DFT results

aqueous [WOCl2(OH)2(H2O)]⁻, octahedral, doublet
functional: B3LYP-D4/C-PCM with 12 explicit outer waters
mean W–Cl bond distance: 2.481 angstrom
mean distance from tungsten to its oxo oxygen atoms: 1.723 angstrom
average W–OH bond length: 1.966 angstrom
mean W–O(aqua) distance: 2.346 angstrom
H-bond count with outer waters (solute as donor): 4
number of hydrogen bonds accepted from outer-sphere water molecules: 5